Computed values

HSE06 run on a-Al2O3/a-InGaZnO4 interface with a nearby oxygen vacancy, 6.6 Å into the amorphous InGaZnO4 from interface 2, total charge +2, reaction: H in the O vacancy + H on a nearby anion → the vacancy + H2 (remark: one path at one site in one model; the reactants have a lower arrangement; not checked against measurements) finished: E_a,fwd = 0.36 eV, ΔE = E_final − E_initial = -0.32 eV
RPBE on r2SCAN geometries run on NbN in P-6m2, interstitial Co (remark: not checked against measurements) finished: heat of solution of Co from bulk cobalt = 5.73 eV
r2SCAN+rVV10 run on clean Rh(111), surface Rh atom (bonded to 9 Rh, and to N of the adsorbate; 0.1 Å above the adsorbate-free surface's top heavy atom; one of 2 alike) beside intact adsorbed SiH(NMe2)3, adsorbed at a surface density of 1.01 × 10¹⁴ per cm² (remark: partly dissociated, with a bond stretched by over 18%; at best metastable, as a reacted form is lower) finished: shortest Rh-Rh bond distance = 2.68 angstrom, longest Rh–Rh bond = 2.75 angstrom, substrate–adsorbate bond distance d(Rh–N) = 2.10 angstrom
PBEsol + Boltzmann transport with a constant mean free path run on OsYB2 in Pnma, r²SCAN geometry, b < a < c setting (remark: the same calculation in r2SCAN missed its lab check; a component's sign depends on the scattering that is assumed) finished: initial slope dρ_H/dB of the ordinary Hall resistivity for B ∥ a at 295 K (negative if electron-like) = -6.76 ×10⁻¹⁰ m³/C, initial slope dρ_H/dB of the ordinary Hall resistivity for B ∥ b at 295 K (negative if electron-like) = 4.30 ×10⁻¹⁰ m³/C, ordinary weak-field Hall coefficient at 295 K with the field along the c axis (negative for electron-like carriers) = -0.771 ×10⁻¹⁰ m³/C, directional mean of the ordinary Hall coefficient for ω_cτ ≪ 1 at 295 K (R_H < 0 for electrons) = -1.08 ×10⁻¹⁰ m³/C